First-principles data

Compound & Symmetry & Theory & p-type pinning energy E_pin(p) − E_VBM [eV] & n-type doping limit (E_CBM − E_F) [eV] \\
\hline
CuP2Se & No. 61 & r²SCAN+rVV10 with HSE06 band edges & -0.26 & 0.25 \\